First-principles data

- B2 RhAl in Pm-3m, at 7.5 gigapascals: PBE electronic density of states near the Fermi level (within about 0.2 eV) 0.260 states/eV per atom, average Fermi velocity 5.809 10⁵ m/s